DFT results

compound, case, method, result
alpha-Al₂O₃, "point defect Mo_Al, charge 0, spin 3/2, about C3 symmetry, nucleus: Al with 6 O at 1.85 to 2.00 Å, 3.53 Å from the atom with the most spin, mean of 3 alike", PBEsol on HSE06 geometries, quadrupole coupling constant CQ(²⁷Al) -4.09 MHz; ∫(ρ↑ − ρ↓) dV over the atom's Voronoi cell 0.006 electrons
AlN, "point defect Pt_Al, charge +2, spin 1/2, about Cs symmetry, nucleus: Al with 4 N at 1.86 to 1.90 Å, 3.23 Å from the atom with the most spin, mean of 2 alike", HSE06 hybrid DFT, quadrupole coupling constant CQ(²⁷Al) 5.84 MHz; EFG asymmetry parameter η 0.50; ∫(ρ↑ − ρ↓) dV over the atom's Voronoi cell 0.011 electrons; site-projected net spin of p character (PAW sphere) 0.002 electrons; d-orbital spin population in the atom's PAW sphere 0.004 electrons